Task: estimate the DFT-HSE06 result for LaCu₃Ge₂ (P6₃/mmc, No. 194) (remark: doubtful: it includes the strain energy of another functional's geometry).
Answer: formation energy -0.41 eV/atom